First-principles data

a-SiO2 slab with 4.1 surface OH per nm², RuO4 adsorbed on a full inhibitor layer of benzotriazole (bound by benzotriazole + OH* → C6H4N3* + H2O; 2.1 per nm²), less one molecule per cell,, A = 1.45 nm², P = 10 Pa by transition-state theory on HSE06-D3(BJ)//r2SCAN+rVV10 (remark: not checked against measurements; one patch of a glass that a learned potential made; the reference layer relaxed to a lower form; the slab has a lower form; with estimated vibrations) => log10 of the equilibrium site occupancy (fraction of sites) by the intact molecule at 250 °C, neglecting reactions -7.1
clean TiN (100) facet, MoO2Cl2 adsorbed on a full inhibitor layer of CF3COOH (bound by CF3COOH → C2O2F3* + ½ H2; 5.6 per nm²), less one molecule per cell,, A = 1.78 nm², P = 10 Pa by transition-state theory on r2SCAN+rVV10 (remark: not checked against measurements; with estimated vibrations) => log10 of the equilibrium site occupancy (fraction of sites) by the intact molecule at 400 °C, neglecting reactions -0.2
clean ruthenium (0001) surface, MoCl5 adsorbed on a full inhibitor layer of acetic acid (bound by AcOH → C2H3O2* + ½ H2; 7.6 per nm²), A = 1.57 nm², P = 10 Pa by transition-state theory on rev-vdW-DF2//r2SCAN+rVV10 (remark: not checked against measurements; each molecule is taken to wait as the bound ion; the adsorbed precursor is ionized, so this holds only at about one per cell; with estimated vibrations) => log10 of the equilibrium site occupancy (fraction of sites) by the intact molecule at 400 °C, neglecting reactions -3.7
clean tungsten (110) surface, H2 adsorbed on a full inhibitor layer of aniline (bound by aniline → C6H6N* + ½ H2; 2.0 per nm²), A = 1.48 nm², P = 10 Pa by transition-state theory on optB88-vdW//r2SCAN+rVV10 (remark: r2SCAN+rVV10 missed its lab check on layers' densities and losses; includes a rearrangement of the surface; the adsorbed molecule has a nearly broken bond) => log10 of the equilibrium site occupancy (fraction of sites) by the intact molecule at 250 °C, neglecting reactions -8.8